DFT results

## hexagonal zinc(II) oxide (ZnO) in P6$_3$mc, B4 phase, fixed isotropic pressure 8 GPa, tensile axis [2-1-10], all other stresses relaxed, hydrostatic state as the reference for stress and strain
DFT-r2SCAN results
lateral strain in the [0001] direction at 13.1% elongation: -5.1 %
lateral strain in the [0001] direction at 13.8% elongation: -5.5 %
lateral strain in the [0001] direction at 15% elongation: -6.5 %
lateral strain in the [0001] direction at 17.5% elongation: -9.3 %

## amorphous gallium zinc oxide with an atomic Ga:Zn ratio of 1:1, O atom (bonded to 2 Ga and 1 Zn; 2.67 Å from the defect) at an O vacancy (charge +2; the missing O was bonded to 1 Ga and 2 Zn; nearest metals Ga at 2.3 Å, Zn at 2.4 Å, Zn at 2.9 Å, Ga at 2.9 Å and Ga at 3.1 Å)
LAK on r2SCAN geometries results
remark: such values missed their lab check; a learned potential made the glass
¹⁷O quadrupole coupling C_Q (eQV_zz/h): 6.53 MHz

## nitrided SiO2 on the polar faces of 4H-SiC, Si atom (bonded to 1 H at 1.80 Å and 3 C at 1.81 Å; bonded to the added H; 3.8 Å into the 4H-SiC from the interface at the Si face (0001) of 4H-SiC) at interstitial H (charge +1; 2.0 Å into the 4H-SiC from the interface at the Si face (0001) of 4H-SiC) in a stack
PBEsol ΔSCF on HSE06 geometries results
remark: atoms' shifts narrowly missed their lab check; one small model of the interface; the frozen core made Si's shifts 12% too large in test molecules
Si 2p core-level shift (CLS) referenced to the same atom in the defect-free cell: 0.99 eV
Si 2p core-level shift in the initial-state approximation, with respect to the same atom in the absence of the defect: 1.08 eV
final-state term of ΔE$_B$(Si 2p) relative to the same atom in the defect-free model: -0.09 eV

## unfunctionalized TiN(100), ordered monolayer of the phosphonic acid C6H6F9O3P (R-PO(OH)2 → RPO3H* + ½ H2, R = 1H,1H,2H,2H-perfluorohexyl)
r2SCAN+rVV10 on rev-vdW-DF2 geometries results
remark: this kind of calculation missed its lab check
energetically most favorable coverage on a per-molecule basis (out of 2.8, 3.2 and 3.74): 3.74 molecules/nm²

## amorphous indium zinc oxide with an atomic In:Zn ratio of 1:2, O atom (neighbours In at 2.06 Å (which has 4 O), In at 2.15 Å (6 O), In at 2.29 Å (6 O); 2.64 Å from the defect) at interstitial H (charge -1; as H on metal; nearest metals Zn at 1.8 Å, In at 2.0 Å, In at 2.1 Å, Zn at 2.9 Å and Zn at 2.9 Å)
HSE06 ΔSCF on r2SCAN geometries results
remark: not checked against measurements; a learned potential made the glass; usually not the lowest form at this charge; includes a lasting rearrangement of the glass; without the cell's charged background, about 0.2 eV higher per unit of positive charge
O 1s chemical shift in binding energy, referenced to the average of all O sites in the defect-free film: -0.79 eV

## amorphous In2O3, metal with a share of the trapped electrons at an O vacancy (charge 0)
LAK on r2SCAN geometries results
remark: such values missed their lab check, which had only other elements; a learned potential made the glass; most sites may ionize in a larger cell; some sites aren't minima in HSE06; some sites include a lasting rearrangement of the glass
mean absolute nuclear quadrupole coupling constant C_Q of indium-115 across the 11 sites with 5 bonded oxygen neighbours: 168 MHz

## reaction Rh(EtCp)(cod)* → Rh(cyclo[CH2CH2CHCHCH2CHCHCH])(EtCp)* + H* on Rh(211) precovered with 7.3 CO per nm², 1.78 nm² cell, cod: 1,5-cyclooctadiene
optB88-vdW//rev-vdW-DF2 results
remark: the same calculation in rev-vdW-DF2 missed its lab check on clean surfaces' barriers; the saddle has no imaginary mode on a rigid slab
intrinsic activation energy of the surface step, from the adsorbed reactant: 1.16 eV
transition-state level on the energy profile, with the gas-phase reactant as zero: -0.94 eV
transition-state energy relative to that on the clean surface, both referenced to the gas phase: 1.68 eV

## amorphous indium zinc oxide with an atomic In:Zn ratio of 5:1, O atom (bonded to 3 In; 3.97 Å from the defect) at interstitial H (charge +1; as a hydroxyl; nearest metals Zn at 2.4 Å, In at 2.6 Å, In at 2.7 Å, In at 3.0 Å and In at 3.1 Å)
LAK on r2SCAN geometries results
remark: such values missed their lab check; a learned potential made the glass
¹⁷O quadrupole coupling C_Q (eQV_zz/h): -4.82 MHz

## Cu_Ti defect 3.1 Å beneath the Si/Ti-terminated (210) surface of TiSi, axes labelled so that b < c < a
BEEF-vdW on rescaled rev-vdW-DF2 geometries results
remark: the same calculation in rev-vdW-DF2 missed its lab check on pure metals
substitutional energy of Cu at the Ti site (μ_Cu and μ_Ti from the pure solids): 2.69 eV
E$_{seg}$ (vs. equivalent site 5.1 Å deep, negative when this site is preferred): -0.14 eV

## amorphous indium gallium oxide with an atomic In:Ga ratio of 1:1, H atom (neighbours In at 1.80 Å (which has 4 O), In at 2.02 Å (4 O); nearest O at 2.69 and 2.76 Å) at an O vacancy holding two H (charge 0; as two H on metals; the missing O was bonded to 3 In and 1 Ga; nearest metals In at 1.9 Å, In at 2.1 Å, Ga at 2.4 Å, In at 2.5 Å and In at 3.9 Å)
LAK on r2SCAN geometries results
remark: such values missed their lab check, which had only other elements; a learned potential made the glass
²H QCC (C_Q): 0.066 MHz
electric-field-gradient (EFG) asymmetry η: 0.23

## CH$_3$C(CH$_3$)NCCH$_3$ adsorbed on Al/Cu-terminated θ-CuAl$_2$(101)
RPBE//rev-vdW-DF2 results
remark: the same calculation in rev-vdW-DF2 missed its lab check
formation energy w.r.t. CH$_4$(g) + NH$_3$(g) + H$_2$(g): 6.33 eV

## 6-fold site of α-AlF$_3$(01-12), reaction Al(py)2* + 3 F* → Al vacancy + AlF3(py)2(g) (py = pyridine) at a top Al atom (originally bonded to 6 F), surface unit cell of 1.92 nm²
ωB97M-V//r2SCAN+rVV10 results
remark: not checked against measurements; a state may be metastable
energy cost of releasing the etch product from the surface into the gas phase: 5.03 eV